Simulation summary

Q: What does DD-PBE0 give for interstitial H in amorphous In-Ga-Zn-O with an In:Ga:Zn atomic ratio of 2:1:3 (mean over sites) (remark: a learned potential made the glass; leaves out levels buried in the valence band, so may be too shallow)?
A: The ε_occ(H) − E_CBM, q = -1 is -2.53 eV.

Task: estimate the PBEsol result for a cluster of 4 Ru atoms on the bare TiC(100) surface (lowest form found, unreacted with the surface) (remark: the same calculation in r2SCAN+rVV10 missed its lab check; a much lower form may have been missed).
Answer: energy released per atom when isolated adatoms aggregate into the cluster (positive if exothermic) 1.07 eV, E_f/atom, referenced to the bulk metal 1.44 eV, mean adsorption energy per atom relative to free atoms (positive = exothermic) 6.33 eV and fragmentation energy into adsorbed clusters of 2 and 2 atoms 1.94 eV

Task: estimate the LAK on r²SCAN geometries result for an O atom (bonded to 1 In, 2 Ga and 1 Zn; 4.00 Å from the defect) at interstitial H (charge -1; as a hydroxyl; nearest metals Zn at 2.3 Å, Ga at 2.3 Å, Ga at 2.5 Å, Ga at 2.6 Å and Zn at 2.9 Å) in non-crystalline InGaZnO₄ (remark: such values missed their lab check; a learned potential made the glass; it may ionize in a larger cell; metals trap two of the electrons, and in HSE06 such forms are almost never as stable as charge +1).
Answer: oxygen-17 quadrupolar coupling C_Q -3.69 MHz

Task: estimate the transition-state theory on rev-vdW-DF2//r²SCAN+rVV10 result for the reaction Si-H* + Hf(MeCp)2Me2 → Si-Me* + HfH(MeCp)2Me (Hf(MeCp)2Me2 = dimethylbis(methylcyclopentadienyl)hafnium) on Si(100) (2×1) reconstructed surface with every dimer atom capped by one H (1.18 nm² cell, gas at 10 Pa) (remark: this method missed its lab check on sticking probabilities; crowded by its periodic images; with estimated vibrations).
Answer: base-10 logarithm of the unimolecular rate constant from the adsorbed state in s⁻¹ at 250 °C 0.5

Task: estimate the r2SCAN result for a Ta vacancy in a stack of amorphous Al2O3 between TaN(001) electrodes with 4.8 more O per nm² (in the electrode's outer plane at interface 1, at a site bonded to 5 N + 1 O, 8.0×10¹³ per cm²) (remark: one site in one model; not checked against measurements).
Answer: formation energy at the electrode's Fermi level (against bcc Ta) 1.05 eV

Q: What does transition-state theory on optB88-vdW//r²SCAN+rVV10 give for the reaction O-H* + MoO2Cl2 → O-MoO2Cl* + HCl at a full inhibitor layer of 1,3-dimethylimidazol-2-ylidene (bound by IMe + H* → C5H9N2*; 0.7 per nm²) on a-SiO₂ slab with 4.1 surface OH per nm² (1.45 nm² cell, gas at 10 Pa) (remark: not checked against measurements; includes a rearrangement of the surface; one patch of a glass that a learned potential made; the slab has a lower form; with estimated vibrations)?
A: The log10(net TOF / s⁻¹) at 250 °C, without competing reactions is 2.0, the log10(net TOF / s⁻¹) at 400 °C, without competing reactions is 1.8 and the log10(net TOF / s⁻¹) at 550 °C, without competing reactions is 1.4.

Task: estimate the rev-vdW-DF2 result for CH₂CO_ads on rhodium (211) (remark: this method missed its lab check).
Answer: adsorption energy (negative values indicate binding) -2.10 eV and E_form (ref. CH₄(g), H₂O(g), H₂(g)) 1.76 eV

Task: estimate the ωB97M-V/C-PCM//B3LYP-D4 with no outer waters and a literature proton hydration energy result for the aqueous equilibrium [Ta(SO4)(OH)3(H2O)2] + HSO4⁻ + H⁺ ⇌ [Ta(SO4)2(OH)(H2O)3] + H2O (ligand, in any protonation state: sulfate) (remark: not checked against measurements, and ωB97M-V/SMD's mean absolute error on binding constants is 8.1 log units).
Answer: log K at 25 °C -11.8

Q: What does r2SCAN give for an O atom (bonded to 1 In and 2 Ga at 1.81 to 2.07 Å) in amorphous In-Ga-O with In:Ga = 1:5 (defect-free, quenched sample 2) (remark: such values missed their lab check; a learned potential made the glass)?
A: The oxygen-17 quadrupolar coupling C_Q is 5.29 MHz and the EFG asymmetry parameter η is 0.71.

Task: estimate the transition-state theory on optB88-vdW//r²SCAN+rVV10 result for the reaction Ru(chd)(CO)3 → RuC9H8O3(NH2)* (in which the surface's Si-N bond parts, with what it took from the surface in brackets; Ru(chd)(CO)3 = tricarbonyl(1,3-cyclohexadiene)ruthenium) at a full inhibitor layer of acetylacetone (enol) (bound by Hacac + NH2* → C5H7O2* + NH3; 3.4 per nm²) on a-Si₃N₄ with an areal density of 4.3 per nm² for NH₂ and 4.3 per nm² for NH (1.16 nm² cell, gas at 10 Pa) (remark: not checked against measurements; from a constrained structure, not a true saddle; its edge-sharing tetrahedra may be unusually reactive; one patch of a glass that a learned potential made; the final products' energy is unknown; the slab has a lower form; with estimated vibrations).
Answer: log10(net TOF / s⁻¹) at 150 °C, without competing reactions -48.2, log10(net TOF / s⁻¹) at 250 °C, without competing reactions -39.5 and log10(net TOF / s⁻¹) at 350 °C, without competing reactions -33.6

Q: What does transition-state theory on rev-vdW-DF2//r²SCAN+rVV10 give for the reaction Hf(MeCp)2Me(OMe) → Hf(MeCp)2(OMe)* + Me* (Hf(MeCp)2Me(OMe) = methoxo(methyl)bis(methylcyclopentadienyl)hafnium) at a full inhibitor layer of acetic acid (bound by AcOH → C2H3O2* + ½ H2; 7.6 per nm²), less one molecule per cell, on clean Ru(0001) (1.57 nm² cell, gas at 10 Pa) (remark: not checked against measurements; a surface atom is drawn up, over an unknown barrier; from a constrained structure, not a true saddle; the final products' energy is unknown; the inhibitors move aside, over an unknown barrier; with estimated vibrations)?
A: The log10(net TOF / s⁻¹) at 150 °C, without competing reactions is -52.9, the log10(net TOF / s⁻¹) at 250 °C, without competing reactions is -43.6 and the log10(net TOF / s⁻¹) at 350 °C, without competing reactions is -37.3.

Q: What does transition-state theory on rev-vdW-DF2//r²SCAN+rVV10 (no better than guessing on published processes) give for the initial uptake of tricarbonyl(trimethylenemethane)ruthenium after the inhibitor aniline (100 Pa; a full layer wherever it stays) on bare Co(0001) versus amorphous SiO2 with 4.1 OH per nm² (precursor at 10 Pa) (remark: this method missed its lab check on sticking probabilities; first steps on ideal surfaces, not a film's selectivity; one patch of a glass that a learned potential made; the limits are for a further step that takes 1 s or no time; the reference surface relaxed to a lower form; the slab has a lower form; this approach missed its lab check on selectivity; uptake on Co(0001) is rough)?
A: The lower limit of the common logarithm of the Co(0001)-to-SiO₂ uptake-rate ratio at 250 °C is -0.7, the lower limit of the common logarithm of the Co(0001)-to-SiO₂ uptake-rate ratio at 350 °C is -0.5, the maximum log10 ratio of uptake rates, Co(0001) over SiO₂, at 250 °C (upper bound) is 1.7 and the maximum log10 ratio of uptake rates, Co(0001) over SiO₂, at 350 °C (upper bound) is 3.5.

Q: What does r2SCAN give for Y replacing Ga in monoclinic gallium oxide (charge 0, on the Ga site with 6 O at 1.94 to 2.07 Å, atom: O with 3 Ga at 1.86 to 1.98 Å, 3.1 Å from the defect)?
A: The O Bader charge q (ground state) is -1.31 e and the change in O Bader charge relative to the perfect crystal is -0.01 e.

Q: What does binary-encounter-Bethe (BEB) theory on Hartree-Fock orbitals with an ωB97M-V threshold give for gaseous MoCl3(NH2) (name: amidotrichloromolybdenum) (remark: not checked against measurements; Hartree-Fock's electronic state may differ from DFT's)?
A: The maximum of the total ionization cross section σ_ion(E) for electron collisions is 15.5 Å² and the electron kinetic energy at the ionisation cross-section peak (E_peak) is 74 eV.

Task: estimate the transition-state theory on optB88-vdW//r²SCAN+rVV10 (no better than guessing on published processes) result for the initial uptake of (ethylcyclopentadienyl)(pyrrolyl)ruthenium with no inhibitor on bare Cu(111) versus methylated amorphous SiO2 (a model of SiOCH), with 2.8 Si-CH3 and 1.4 OH per nm² (precursor at 10 Pa) (remark: r2SCAN+rVV10 missed its lab check on sticking probabilities; first steps on ideal surfaces, not a film's selectivity; one patch of a glass that a learned potential made; the limits are for a further step that takes 1 s or no time; the slab may have a lower form; this approach missed its lab check on selectivity; uptake on Cu(111) may be too high).
Answer: lower limit of the common logarithm of the Cu(111)-to-SiOCH uptake-rate ratio at 150 °C 2.9, lower limit of the common logarithm of the Cu(111)-to-SiOCH uptake-rate ratio at 250 °C 0.7, lower limit of the common logarithm of the Cu(111)-to-SiOCH uptake-rate ratio at 350 °C 0.0, maximum log10 ratio of uptake rates, Cu(111) over SiOCH, at 150 °C (upper bound) 10.0, maximum log10 ratio of uptake rates, Cu(111) over SiOCH, at 250 °C (upper bound) 4.6 and maximum log10 ratio of uptake rates, Cu(111) over SiOCH, at 350 °C (upper bound) 3.3

Task: estimate the PBE0-D3(BJ) result for the gas-phase reaction Ge2H6 + H2O → GeH2(GeH3)(OH) + H2.
Answer: magnitude of the imaginary frequency at the transition state 1388 cm^-1, r‡(O···H), breaking 1.166 angstrom, r‡(Ge···H), breaking 1.913 angstrom, interatomic distance of the forming hydrogen-hydrogen bond in the transition structure 1.073 angstrom and internuclear distance of the partially formed Ge-O bond in the activated complex 2.051 angstrom